BN(C(CH3)(NCH3))(CH3)(ad) on the ruthenium (10-15) crystal face by RPBE//rev-vdW-DF2 (remark: the same calculation in rev-vdW-DF2 missed its lab check) => E_form using BH3, NH3, CH4 and H2 gases as references 2.26 eV
interstitial O in amorphous InGaZnO4 of low density (5.53 g/cm³), at a site where it rests at charge 0 as a peroxide ion, with O bonded to Ga at 1.87 Å, Zn at 1.95 Å, and O bonded to Zn at 1.96 Å, Zn at 2.19 Å, Fermi level at the conduction band minimum, against ½O2 by HISS (remark: a learned potential made the glass; not checked against measurements, and a related check on crystals missed; one site in one model; includes a lasting rearrangement of the glass) => E_f (q = 0) 1.14 eV